amorphous HfO<sub>2</sub> surface bearing 6.7 OH groups per nm², reaction O-H* + Ge2H6 → O-GeH3* + GeH4, 1.19 nm² surface unit cell by optB88-vdW//r2SCAN+rVV10 (remark: r2SCAN+rVV10 missed its lab check on barriers; a higher saddle may lie on the way; an approximate top, which may be no true saddle; one patch of a glass that a learned potential made) -> surface reaction barrier starting from the adsorbed state 1.02 eV, energy of the transition state with respect to the separated reactants 0.33 eV